Simulation summary

[r2SCAN] O-doped Σ9 (114)[1-10] symmetric tilt grain boundary of fcc Rh, most energetically favourable site, 1 impurity atom per 1.23 nm²: smallest O-Rh spacing around the O solute = 1.94 Å, net atomic charge of the O solute (Bader) = -0.86 e, site volume of the O solute from Voronoi tessellation = 10.8 Å3